Calculated properties

According to r2SCAN+rVV10, LiBi4S7 (P-3m1, No. 164) has a shear modulus of 18 GPa and a Young's modulus of 47 GPa. According to r2SCAN, Zr5Sb4 (P63/mcm) has a shear modulus of 51 GPa and a Young's modulus of 133 GPa. At the r2SCAN level, double perovskite La2MgIrO6 shows a shear modulus of 66 GPa and a Young's modulus of 174 GPa. According to PBEsol, Ti5H4S2 (I4/mmm) has a shear modulus of 63 GPa and a Young's modulus of 157 GPa. According to r2SCAN+rVV10, Ga7As3O18 (P2/m, No. 10) has a shear modulus of 89 GPa and a Young's modulus of 229 GPa. According to r2SCAN+U, lithiated spinel lithium manganese(III) oxide has a shear modulus of 72 GPa and a Young's modulus of 179 GPa. At the r2SCAN level, Au2InAl2Sn (P-4m2, No. 115) shows a shear modulus of 32 GPa and a Young's modulus of 85 GPa. At the r2SCAN+rVV10 level, C3HB2N2 (P-3m1, No. 164) shows a shear modulus of 102 GPa and a Young's modulus of 247 GPa.